Relaxed structures from a DFT study of the reaction OH* + N2H4 → NHNH2* + H2O (surface group's replacement) on hydroxylated β-Ga2O3(010), with 5.8 terminal OH and 5.8 bridging OH per nm²

They can include metastable forms and reference structures, such as a clean host or a free molecule. Learned potentials proposed many of the starting structures, and made any amorphous part.

A slab (Ga48H34N2O87), relaxed in r2SCAN+rVV10 with the first 64 atoms held:
171
Lattice="11.595 0 0 -2.9132 11.8541 0 0 0 25" pbc="T T F"
H 0.086 2.013 6
H 5.876 2.017 6.003
H 3.481 5.823 6.08
H 9.279 5.826 6.08
H 0.776 6.104 6.14
H 6.575 6.106 6.142
H 3.143 9.469 6.338
H 8.938 9.467 6.337
O 2.661 6.245 6.365
O 8.458 6.245 6.366
O -0.102 5.953 6.536
O 5.697 5.956 6.538
O 2.764 10.25 6.752
O 8.56 10.249 6.75
O -0.211 1.915 6.909
O 5.583 1.913 6.912
H -0.789 7.461 7.335
H 5.008 7.463 7.335
H 4.661 0.448 7.402
H 10.461 0.448 7.402
H -1.98 11.414 7.382
H 3.818 11.414 7.382
H 4.384 3.201 7.571
H 10.173 3.206 7.567
Ga 0.117 4.928 8.009
Ga 5.914 4.929 8.009
Ga 2.827 6.977 7.999
Ga 8.624 6.977 8
O 1.466 0.061 8.066
O 7.263 0.061 8.067
O -1.32 7.886 8.054
O 4.477 7.888 8.054
O 1.3 11.826 8.139
O 7.098 11.827 8.137
O 1.547 3.789 8.156
O 7.344 3.789 8.156
O 4.306 3.982 8.152
O 10.102 3.982 8.155
O 1.374 8.075 8.207
O 7.172 8.075 8.207
Ga 1.709 9.922 8.244
Ga 7.506 9.922 8.243
Ga 1.116 1.959 8.26
Ga 6.912 1.959 8.261
Ga 2.921 4.041 9.534
Ga 8.717 4.042 9.535
Ga 4.236 1.048 9.645
Ga 10.034 1.049 9.644
O 2.686 2.036 9.598
O 8.483 2.036 9.598
O 0.06 5.902 9.586
O 5.857 5.903 9.587
O 2.857 5.961 9.554
O 8.654 5.961 9.555
Ga -0.029 7.827 9.558
Ga 5.768 7.827 9.558
O 0.17 9.835 9.603
O 5.967 9.835 9.604
Ga -1.381 10.825 9.586
Ga 4.416 10.825 9.586
O 2.834 9.941 9.747
O 8.632 9.941 9.747
O 0.026 1.931 9.768
O 5.823 1.93 9.769
O 4.153 3.976 11.045
O 9.949 3.981 11.048
O -1.294 7.878 11.04
O 4.504 7.881 11.036
O 1.543 3.845 11.13
O 7.34 3.849 11.135
Ga -0.032 4.838 11.069
Ga 5.763 4.838 11.071
Ga 2.898 7.005 11.069
Ga 8.693 7.001 11.075
O 1.33 8.014 11.141
O 7.127 8.015 11.138
O 4.276 0.047 11.189
O 10.071 0.05 11.186
Ga 1.33 1.867 11.217
Ga 7.126 1.868 11.221
Ga 1.549 9.992 11.217
Ga 7.347 9.994 11.213
O -1.401 11.813 11.158
O 4.393 11.813 11.161
Ga 2.989 4.039 12.558
Ga 8.782 4.046 12.561
O 0.046 5.901 12.572
O 5.848 5.904 12.571
O 2.81 5.953 12.58
O 8.607 5.961 12.597
Ga -0.131 7.82 12.566
Ga 5.67 7.821 12.56
O 0.09 9.797 12.65
O 5.885 9.803 12.646
Ga 4.357 1.059 12.734
Ga 10.15 1.07 12.726
O 0.174 1.925 12.738
O 5.966 1.93 12.743
O 2.781 2.057 12.659
O 8.572 2.068 12.661
O 8.501 9.94 12.747
Ga -1.48 10.81 12.714
Ga 4.319 10.816 12.723
O 2.706 9.943 12.753
O 4.3 4.014 14.001
O 10.081 4.004 14.005
O -1.419 7.842 14.02
O 4.366 7.839 13.997
Ga 0.078 4.884 14.086
Ga 5.879 4.914 14.101
Ga 2.789 6.94 14.126
Ga 8.586 6.964 14.141
O 10.063 0.037 14.243
Ga 1.421 1.896 14.249
O 1.641 3.91 14.159
O 7.426 3.912 14.191
O 1.247 7.943 14.17
O 7.028 7.947 14.159
Ga 1.452 9.954 14.243
Ga 7.226 9.961 14.233
O 4.27 0.027 14.255
Ga 7.2 1.905 14.258
O -1.435 11.827 14.264
O 4.357 11.843 14.263
Ga 3.21 3.992 15.509
Ga 9.001 3.989 15.521
Ga -0.303 7.843 15.529
Ga 5.456 7.871 15.519
O 0.031 2 15.619
O 2.788 2.166 15.632
O 0.1 5.944 15.609
O 5.89 5.981 15.628
O 0.037 9.689 15.58
O 5.802 9.706 15.572
O 5.818 1.962 15.668
O 8.578 2.149 15.65
O 2.847 5.875 15.667
O 8.648 5.888 15.677
O 8.52 9.883 15.732
Ga 4.208 1.013 15.825
Ga 10.042 1.032 15.807
O 2.749 9.917 15.786
Ga -1.419 10.785 15.802
Ga 4.394 10.88 15.852
H -0.019 2.764 16.222
H 5.703 2.776 16.199
H -0.357 5.461 16.337
H 5.435 5.482 16.348
H 3.384 6.4 16.341
H 9.177 6.395 16.36
H 7.998 10.332 16.446
H 2.179 10.359 16.466
O 4.547 4.049 16.856
O 10.319 4.044 16.876
O -1.355 7.517 17.022
O 4.326 7.579 16.977
H 3.742 8.334 17.116
O 1.423 11.805 17.276
O 7.363 11.845 17.26
H -1.734 8.299 17.435
O -1.29 11.507 17.442
H 7.284 0.818 17.545
N 4.637 11.695 17.528
H 0.525 11.674 17.636
H 6.441 11.7 17.609
H 0.777 0.022 17.729
H 4.261 3.957 17.768
H 10.019 4.018 17.788
H 3.024 10.912 18.491
N 4.013 11.07 18.671
H 4.475 10.183 18.831

A slab (Ga48H34N2O87), relaxed in r2SCAN+rVV10 with the first 64 atoms held:
171
Lattice="11.595 0 0 -2.9132 11.8541 0 0 0 25" pbc="T T F"
H 0.086 2.013 6
H 5.876 2.017 6.003
H 3.481 5.823 6.08
H 9.279 5.826 6.08
H 0.776 6.104 6.14
H 6.575 6.106 6.142
H 3.143 9.469 6.338
H 8.938 9.467 6.337
O 2.661 6.245 6.365
O 8.458 6.245 6.366
O -0.102 5.953 6.536
O 5.697 5.956 6.538
O 2.764 10.25 6.752
O 8.56 10.249 6.75
O -0.211 1.915 6.909
O 5.583 1.913 6.912
H -0.789 7.461 7.335
H 5.008 7.463 7.335
H 4.661 0.448 7.402
H 10.461 0.448 7.402
H -1.98 11.414 7.382
H 3.818 11.414 7.382
H 4.384 3.201 7.571
H 10.173 3.206 7.567
Ga 0.117 4.928 8.009
Ga 5.914 4.929 8.009
Ga 2.827 6.977 7.999
Ga 8.624 6.977 8
O 1.466 0.061 8.066
O 7.263 0.061 8.067
O -1.32 7.886 8.054
O 4.477 7.888 8.054
O 1.3 11.826 8.139
O 7.098 11.827 8.137
O 1.547 3.789 8.156
O 7.344 3.789 8.156
O 4.306 3.982 8.152
O 10.102 3.982 8.155
O 1.374 8.075 8.207
O 7.172 8.075 8.207
Ga 1.709 9.922 8.244
Ga 7.506 9.922 8.243
Ga 1.116 1.959 8.26
Ga 6.912 1.959 8.261
Ga 2.921 4.041 9.534
Ga 8.717 4.042 9.535
Ga 4.236 1.048 9.645
Ga 10.034 1.049 9.644
O 2.686 2.036 9.598
O 8.483 2.036 9.598
O 0.06 5.902 9.586
O 5.857 5.903 9.587
O 2.857 5.961 9.554
O 8.654 5.961 9.555
Ga -0.029 7.827 9.558
Ga 5.768 7.827 9.558
O 0.17 9.835 9.603
O 5.967 9.835 9.604
Ga -1.381 10.825 9.586
Ga 4.416 10.825 9.586
O 2.834 9.941 9.747
O 8.632 9.941 9.747
O 0.026 1.931 9.768
O 5.823 1.93 9.769
O 4.149 3.977 11.048
O 9.949 3.981 11.047
O -1.293 7.882 11.04
O 4.504 7.879 11.039
O 1.541 3.848 11.133
O 7.34 3.846 11.133
Ga -0.034 4.841 11.071
Ga 5.761 4.834 11.066
Ga 2.897 7.004 11.071
Ga 8.696 7.003 11.073
O 1.331 8.017 11.142
O 7.127 8.012 11.136
O 10.072 0.047 11.188
O 4.278 0.05 11.192
Ga 1.33 1.868 11.218
Ga 7.127 1.868 11.22
Ga 1.549 9.995 11.219
Ga 7.346 9.991 11.209
O -1.401 11.813 11.157
O 4.396 11.814 11.157
Ga 2.982 4.042 12.563
Ga 8.784 4.044 12.56
O 0.05 5.91 12.57
O 5.846 5.894 12.568
O 2.811 5.959 12.588
O 8.617 5.962 12.592
Ga -0.127 7.827 12.566
Ga 5.672 7.81 12.562
O 5.887 9.795 12.645
Ga 4.354 1.066 12.738
Ga 10.154 1.061 12.734
O 0.173 1.922 12.74
O 5.971 1.924 12.746
O 2.776 2.059 12.656
O 8.577 2.06 12.659
O 0.093 9.802 12.653
O 8.503 9.937 12.741
Ga -1.478 10.81 12.712
Ga 4.321 10.811 12.712
O 2.706 9.945 12.755
O 4.29 4.008 14.004
O 10.092 4.013 13.999
O 4.38 7.835 14.014
O -1.411 7.852 14.024
Ga 0.085 4.897 14.087
Ga 5.882 4.882 14.085
Ga 2.794 6.953 14.133
Ga 8.601 6.96 14.137
O 1.639 3.914 14.166
O 7.442 3.91 14.169
O 7.034 7.927 14.152
O 1.249 7.956 14.177
Ga 7.23 9.95 14.219
O 4.265 0.04 14.265
O 10.061 0.028 14.255
Ga 1.412 1.896 14.254
Ga 7.22 1.893 14.252
Ga 1.459 9.966 14.256
O -1.444 11.825 14.262
O 4.37 11.829 14.257
Ga 3.212 3.991 15.521
Ga 9.015 3.996 15.513
Ga 5.495 7.836 15.522
Ga -0.291 7.862 15.533
O 0.013 1.982 15.622
O 5.814 1.978 15.632
O 2.784 2.163 15.619
O 8.581 2.168 15.639
O 5.903 5.934 15.617
O 0.104 5.957 15.609
O 0.04 9.716 15.595
O 5.838 9.678 15.577
O 2.85 5.89 15.674
O 8.658 5.893 15.679
O 8.527 9.845 15.71
Ga 4.21 1.018 15.838
Ga 10.012 1.022 15.822
O 2.748 9.919 15.775
Ga -1.436 10.791 15.802
Ga 4.408 10.807 15.809
H -0.025 2.745 16.225
H 5.901 2.643 16.329
H 5.431 5.438 16.326
H -0.35 5.472 16.338
H 3.391 6.409 16.343
H 9.192 6.397 16.359
H 7.997 10.245 16.438
H 2.232 10.408 16.493
O 4.463 4.041 16.939
O 10.326 4.051 16.876
O -1.335 7.53 17.032
O 4.423 7.514 17.012
H 3.972 8.3 17.336
O 7.355 11.852 17.286
H -1.717 8.314 17.436
O 4.677 11.572 17.408
N 1.466 11.783 17.364
O -1.391 11.49 17.455
H 6.849 0.274 17.726
H 0.535 11.55 17.714
H 6.463 11.678 17.651
H -2.273 11.81 17.697
H 10.015 4.022 17.784
H 4.122 4.393 17.766
N 5.146 0.59 18.408
H 4.621 1.372 18.793
H 2.346 11.774 19.163

A slab (Ga48H34N2O87), relaxed in r2SCAN+rVV10 with the first 64 atoms held:
171
Lattice="11.595 0 0 -2.9132 11.8541 0 0 0 25" pbc="T T F"
H 0.086 2.013 6
H 5.876 2.017 6.003
H 3.481 5.823 6.08
H 9.279 5.826 6.08
H 0.776 6.104 6.14
H 6.575 6.106 6.142
H 3.143 9.469 6.338
H 8.938 9.467 6.337
O 2.661 6.245 6.366
O 8.458 6.245 6.366
O -0.102 5.953 6.536
O 5.697 5.956 6.538
O 2.764 10.25 6.752
O 8.56 10.249 6.75
O -0.211 1.915 6.909
O 5.583 1.913 6.912
H -0.789 7.461 7.334
H 5.008 7.463 7.335
H 4.661 0.448 7.402
H 10.461 0.448 7.402
H -1.98 11.414 7.382
H 3.818 11.414 7.382
H 4.384 3.201 7.571
H 10.173 3.206 7.567
Ga 0.117 4.928 8.009
Ga 5.914 4.929 8.009
Ga 2.827 6.977 7.999
Ga 8.624 6.977 8
O 1.466 0.061 8.066
O 7.262 0.062 8.067
O -1.32 7.886 8.054
O 4.476 7.888 8.054
O 1.3 11.826 8.138
O 7.098 11.827 8.137
O 1.547 3.789 8.156
O 7.344 3.789 8.156
O 4.306 3.982 8.152
O 10.102 3.982 8.155
O 1.374 8.075 8.206
O 7.172 8.075 8.206
Ga 1.709 9.922 8.244
Ga 7.506 9.922 8.244
Ga 1.116 1.959 8.26
Ga 6.912 1.959 8.261
Ga 2.921 4.041 9.534
Ga 8.717 4.042 9.535
Ga 4.236 1.048 9.644
Ga 10.034 1.049 9.644
O 2.686 2.036 9.598
O 8.483 2.036 9.598
O 0.06 5.902 9.586
O 5.857 5.903 9.587
O 2.857 5.961 9.554
O 8.654 5.961 9.554
Ga -0.03 7.827 9.558
Ga 5.768 7.827 9.558
O 0.17 9.834 9.603
O 5.967 9.835 9.604
Ga -1.381 10.825 9.586
Ga 4.416 10.825 9.586
O 2.834 9.941 9.747
O 8.632 9.941 9.747
O 0.026 1.931 9.768
O 5.823 1.93 9.769
O 4.15 3.979 11.048
O 9.948 3.977 11.047
O -1.294 7.877 11.04
O 4.505 7.877 11.041
O 1.543 3.847 11.133
O 7.339 3.847 11.134
Ga -0.035 4.836 11.067
Ga 5.763 4.837 11.068
Ga 2.897 7.002 11.075
Ga 8.693 7 11.075
O 1.329 8.013 11.139
O 7.128 8.013 11.137
O 4.274 0.049 11.19
O 10.073 0.049 11.187
Ga 1.331 1.869 11.219
Ga 7.127 1.868 11.221
Ga 1.548 9.992 11.209
Ga 7.345 9.992 11.211
O -1.401 11.814 11.157
O 4.395 11.815 11.157
Ga 2.986 4.044 12.562
Ga 8.783 4.041 12.561
O 0.043 5.896 12.57
O 5.848 5.9 12.569
O 2.813 5.96 12.595
O 8.612 5.956 12.595
Ga -0.129 7.815 12.565
Ga 5.672 7.817 12.568
O 0.087 9.799 12.647
O 5.886 9.801 12.641
Ga 4.353 1.064 12.736
Ga 10.152 1.069 12.727
O 0.176 1.925 12.743
O 5.967 1.927 12.744
O 2.777 2.061 12.66
O 8.572 2.063 12.661
O 2.705 9.941 12.739
O 8.503 9.939 12.743
Ga -1.482 10.813 12.713
Ga 4.318 10.811 12.713
O 4.296 4.01 14.004
O 10.086 3.998 14.005
O -1.419 7.842 14.019
O 4.381 7.838 14.015
Ga 0.079 4.886 14.088
Ga 5.879 4.903 14.094
Ga 2.797 6.959 14.142
Ga 8.59 6.958 14.139
O 10.066 0.033 14.243
O 1.641 3.913 14.172
O 7.429 3.905 14.184
O 1.236 7.937 14.158
O 7.037 7.944 14.156
Ga 1.436 9.958 14.219
Ga 7.233 9.956 14.226
O 4.263 0.031 14.256
Ga 1.421 1.895 14.257
Ga 7.2 1.898 14.259
O -1.436 11.825 14.267
O 4.36 11.835 14.258
Ga 3.212 3.995 15.515
Ga 9 3.984 15.517
Ga -0.301 7.843 15.526
Ga 5.476 7.865 15.541
O 0.029 1.979 15.637
O 8.574 2.146 15.65
O 2.79 2.164 15.632
O 0.105 5.944 15.612
O 5.899 5.966 15.613
O 0.043 9.69 15.587
O 5.826 9.705 15.563
O 5.825 1.947 15.674
O 2.864 5.893 15.687
O 8.653 5.882 15.674
O 2.755 9.87 15.683
O 8.528 9.879 15.733
Ga 4.209 1.005 15.835
Ga 10.029 1.022 15.808
Ga -1.414 10.785 15.806
Ga 4.389 10.829 15.814
H -0.031 2.753 16.226
H 5.713 2.76 16.207
H -0.356 5.46 16.337
H 5.452 5.483 16.345
H 3.373 6.411 16.377
H 9.185 6.39 16.356
H 2.215 10.163 16.444
H 7.996 10.307 16.448
O 4.545 4.036 16.862
O 10.321 4.038 16.873
O -1.358 7.517 17.02
O 4.439 7.565 17.039
O 4.337 0.003 17.329
O 7.31 11.842 17.273
H -1.762 8.3 17.404
H 4.167 8.374 17.5
O -1.301 11.505 17.451
N 4.535 11.534 17.543
H 6.395 11.659 17.603
H 0.77 0.038 17.722
H 6.974 0.569 17.679
H 0.518 11.722 17.666
H 4.249 3.965 17.773
H 10.018 4.021 17.784
N 3.925 10.507 18.381
H 2.942 10.747 18.504
H 4.367 10.554 19.293

A slab (Ga48H34N2O87), relaxed in r2SCAN+rVV10 with the first 64 atoms held:
171
Lattice="11.595 0 0 -2.9132 11.8541 0 0 0 25" pbc="T T F"
H 0.086 2.013 6
H 5.876 2.017 6.003
H 3.481 5.823 6.08
H 9.279 5.826 6.08
H 0.776 6.104 6.14
H 6.575 6.106 6.142
H 3.143 9.469 6.338
H 8.938 9.467 6.337
O 2.661 6.245 6.366
O 8.458 6.245 6.366
O -0.102 5.953 6.536
O 5.697 5.956 6.538
O 2.764 10.25 6.752
O 8.56 10.249 6.75
O -0.211 1.915 6.909
O 5.583 1.913 6.912
H -0.789 7.461 7.334
H 5.008 7.463 7.335
H 4.661 0.448 7.402
H 10.461 0.448 7.402
H -1.98 11.414 7.382
H 3.818 11.414 7.382
H 4.384 3.201 7.571
H 10.173 3.206 7.567
Ga 0.117 4.928 8.009
Ga 5.914 4.929 8.009
Ga 2.827 6.977 7.999
Ga 8.624 6.977 8
O 1.466 0.061 8.066
O 7.262 0.062 8.067
O -1.32 7.886 8.054
O 4.476 7.888 8.054
O 1.3 11.826 8.138
O 7.098 11.827 8.137
O 1.547 3.789 8.156
O 7.344 3.789 8.156
O 4.306 3.982 8.152
O 10.102 3.982 8.155
O 1.374 8.075 8.206
O 7.172 8.075 8.206
Ga 1.709 9.922 8.244
Ga 7.506 9.922 8.244
Ga 1.116 1.959 8.26
Ga 6.912 1.959 8.261
Ga 2.921 4.041 9.534
Ga 8.717 4.042 9.535
Ga 4.236 1.048 9.644
Ga 10.034 1.049 9.644
O 2.686 2.036 9.598
O 8.483 2.036 9.598
O 0.06 5.902 9.586
O 5.857 5.903 9.587
O 2.857 5.961 9.554
O 8.654 5.961 9.554
Ga -0.03 7.827 9.558
Ga 5.768 7.827 9.558
O 0.17 9.834 9.603
O 5.967 9.835 9.604
Ga -1.381 10.825 9.586
Ga 4.416 10.825 9.586
O 2.834 9.941 9.747
O 8.632 9.941 9.747
O 0.026 1.931 9.768
O 5.823 1.93 9.769
O 9.947 3.971 11.045
O -1.285 7.879 11.041
O 1.545 3.851 11.133
O 7.335 3.853 11.125
O 4.145 3.988 11.051
Ga -0.039 4.831 11.063
Ga 5.759 4.846 11.074
Ga 2.904 6.992 11.085
Ga 8.696 7.015 11.063
O 4.51 7.874 11.068
O 1.338 8.007 11.137
O 7.125 8.012 11.135
O 4.282 0.044 11.188
O 10.067 0.053 11.19
Ga 1.333 1.864 11.217
Ga 7.123 1.871 11.217
Ga 1.559 9.988 11.216
Ga 7.339 9.992 11.207
O -1.394 11.81 11.157
O 4.39 11.816 11.155
Ga 2.969 4.045 12.56
Ga 8.77 4.049 12.552
O 0.072 5.889 12.564
O 5.832 5.897 12.585
O 2.845 5.979 12.63
O 8.617 5.961 12.572
Ga -0.098 7.802 12.556
Ga 5.676 7.82 12.602
O 0.103 9.789 12.649
O 5.888 9.801 12.634
Ga 4.349 1.068 12.728
Ga 10.143 1.082 12.728
O 0.168 1.928 12.731
O 5.955 1.945 12.731
O 2.765 2.05 12.654
O 8.564 2.07 12.652
O 2.724 9.91 12.749
O 8.503 9.953 12.727
Ga -1.469 10.8 12.709
Ga 4.323 10.813 12.71
O 4.259 3.967 14.001
O 10.071 4.03 13.997
O -1.37 7.813 14.004
Ga 0.075 4.893 14.092
Ga 5.836 4.869 14.091
Ga 8.636 6.953 14.113
O 7.084 7.934 14.11
O 4.267 0.017 14.24
Ga 1.386 1.864 14.249
Ga 7.192 1.909 14.246
O 1.621 3.895 14.172
O 7.414 3.924 14.159
Ga 2.862 6.993 14.174
O 4.479 7.812 14.186
O 1.276 7.933 14.175
Ga 1.441 9.945 14.23
Ga 7.261 10.017 14.219
O 4.328 11.851 14.242
O 10.074 0.074 14.263
O -1.452 11.799 14.269
Ga 3.162 3.933 15.498
Ga 8.984 4.001 15.506
Ga -0.29 7.849 15.536
O 5.823 9.782 15.476
O 0.001 1.984 15.618
O 5.78 1.97 15.625
O 2.749 2.112 15.629
O 8.547 2.18 15.618
O 0.096 5.944 15.621
O 5.748 5.862 15.641
Ga 5.812 7.867 15.585
O 0.047 9.692 15.593
O 8.582 9.767 15.628
O 2.809 5.855 15.689
O 8.612 5.902 15.672
O 2.746 9.854 15.73
Ga 4.19 0.988 15.81
Ga 9.989 1.045 15.842
Ga -1.45 10.757 15.813
Ga 4.368 10.815 15.783
H 5.768 2.713 16.247
H -0.03 2.753 16.213
H 9.169 6.399 16.344
H 5.4 5.344 16.398
H -0.367 5.468 16.351
H 3.366 6.166 16.412
H 8.132 9.508 16.522
H 2.211 10.213 16.471
O 4.367 4.042 16.95
O 10.29 4.065 16.869
O -1.367 7.511 17.017
O 4.398 0.003 17.306
O 10.131 0.263 17.446
H 7.017 7.022 17.444
N 6.379 7.811 17.386
H -1.753 8.285 17.438
O 4.501 11.544 17.425
O -1.327 11.481 17.453
H 0.739 0.004 17.728
H 6.554 -0.001 17.737
N 7.183 8.988 17.747
H 6.552 9.785 17.704
H 0.606 11.688 17.688
H 9.223 0.146 17.777
H 4.059 3.696 17.791
H 9.997 3.892 17.767
H 7.414 8.895 18.733
